First-principles data

Q: What does DFT (r2SCAN) give for Rb5VO4F2 in Amm2?
A: The calculated smallest direct band-gap energy E_g,dir is 4.23 eV.

Task: estimate the r2SCAN+rVV10 result for CsNaVSe3 in Cmcm.
Answer: E above hull 37 meV per atom, crystal binding energy relative to isolated atoms 3.67 eV/atom and mass density 4.23 g/cm³

Task: estimate the hybrid DFT (HSE06) result for Na2Zn2O3 in P43212.
Answer: calculated E_g 2.94 eV

Task: estimate the DFT (r2SCAN) result for MgO in Fm-3m.
Answer: electron effective mass for density of states calculations 0.37 m₀, N_c at 300 K 5.6e+18 per cm³, hole effective mass 2.2 m₀, density-of-states mass m_d* for holes 5.0 m₀, 300 K effective density of valence-band states N_V 2.8e+20 per cm³ and energy separation between the two highest valence bands 0.00 eV

Q: What does DFT (r2SCAN) give for CaLaMgIn in F-43m?
A: The Im ε_inter at ħω = 0.5 eV is 25, the Im ε_inter at ħω = 0.75 eV is 53, the Im ε_inter at ħω = 1 eV is 21, the Im ε_inter at ħω = 1.25 eV is 21, the Im ε_inter at ħω = 1.5 eV is 21 and the Im ε_inter at ħω = 2 eV is 27.

Task: estimate the DFT (r2SCAN) result for NaPbF3 in R3c.
Answer: Bader partial charge averaged over Na sites 0.90 e, Bader partial charge averaged over Pb sites 1.57 e and Bader partial charge averaged over F sites -0.82 e

Task: estimate the DFT (r2SCAN) result for Ir5Pt in Cmmm.
Answer: worst-axis ρ_0λ 5.71 ×10⁻¹⁶ Ω m²

Q: What does r2SCAN+U give for La2NiGeO6 in P21/c?
A: The magnitude of the Ni quadrupole coupling constant is 0.487 MHz, the highest pure quadrupole resonance frequency of nickel is 0.281 MHz, the electric field gradient V_zz at Ge is -0.42 ×10²¹ V/m², the quadrupole asymmetry parameter for germanium is 0.50, the magnitude of the Ge quadrupole coupling constant is 1.97 MHz and the highest pure quadrupole resonance frequency of germanium is 0.322 MHz.

Task: estimate the DFT (r2SCAN) result for Ca2MnIr3 in R-3m.
Answer: DOS at the Fermi level 0.75 per eV per atom

Q: What does DFT (r2SCAN) give for YTiPd6 in P4/mmm?
A: The formation energy from the elements is -0.77 eV/atom.

Q: What does DFT (r2SCAN) give for Ti2PtIn in P4/mmm?
A: The Ti-3d N(E_F) per eV per Ti atom is 0.72, the Pt-5d N(E_F) per eV per Pt atom is 0.25, the In-5s N(E_F) per eV per In atom is 0.017 and the In-5p N(E_F) per eV per In atom is 0.28.

Q: What does DFT (r2SCAN) give for SrBiO3 in R-3?
A: The mass density is 7.30 g/cm³.

Q: What does DFT (r2SCAN) give for Y8C3OS4 in R-3m?
A: The shortest Y–C bond length is 2.50 Å, the shortest Y–O bond length is 2.55 Å and the shortest Y–S bond length is 2.76 Å.

Task: estimate the r2SCAN+rVV10 result for NdYbSe3 in Cmcm.
Answer: modulus of rigidity (G) 26.8 GPa, elastic modulus 70.8 GPa, Poisson's ratio 0.32, mass density 7.05 g/cm³, K 65.5 GPa and universal anisotropy 0.53

Task: estimate the DFT (r2SCAN) result for Pt2AsO6 in P42/mnm.
Answer: electric field gradient V_zz at As -1.95 ×10²¹ V/m², quadrupole asymmetry parameter for arsenic 0.02, magnitude of the As quadrupole coupling constant 14.7 MHz and highest pure quadrupole resonance frequency of arsenic 7.35 MHz

Q: What does DFT (r2SCAN) give for Zr2ON2 in Cm?
A: The hole mass along an axis tilted 5° from [10−1] is 0.99 m₀, the effective mass of holes in the b direction is 1.9 m₀ and the hole mass along an axis tilted 9° from [101] is 5.5 m₀.